First-principles data

compound; symmetry; system; method; mean transverse strain [%]
Zr2GeSiO8; P3; +1.5% uniaxial strain along [11-20]; PBEsol; -0.445